Hartree-Fock gives tetragonal SrCaNb₂N₂O₄ (space group No. 107) (remark: doubtful: the cell and its end members may not have kept one structure) a mixing enthalpy with respect to P4mm SrNbNO₂ and P4mm CaNbNO₂ of 1.568 meV atom⁻¹.